{"formula": "MnNi4O5", "sg": "R-3m, no. 166", "case": "double counting: following, kelvin: 600", "xc": "PBEsol+DMFT at 600 K", "magnetic-ion character at the poorer band edge in DMFT, set to 0 if gapless or if a wide band determines the gap [%]": 0.0}
{"formula": "Co2GaRh4Zn", "sg": "R-3m, no. 166", "case": "double counting: fixed, kelvin: 600", "xc": "PBEsol+DMFT at 600 K with a fixed double counting", "magnetic-ion character at the poorer band edge in DMFT, set to 0 if gapless or if a wide band determines the gap [%]": 0.0, "mean persistent Co moment (DMFT) [μB]": 1.9}